DFT results

GaCu2Ag (space group P4/mmm, No. 123) by HSE12s (remark: without LO-TO splitting) => ω_max(Γ) 193 cm^-1
FePtPdNi5 (space group P4/mmm, No. 123) by PET-OMat-S (machine-learned potential) (remark: without LO-TO splitting) => ω_max(Γ) 271 cm^-1
Pb3Zn3S2Se4 (space group P3m1) by DFT (PBEsol) (remark: without LO-TO splitting) => ω_max(Γ) 303 cm^-1
VNiSi (space group Pnma, No. 62), -2% biaxial strain parallel to (010) by PET-OMat-S (machine-learned potential) => strain energy per atom 9.157 meV/atom, mean in-plane stress σ_∥ (positive = tensile) -6.098 GPa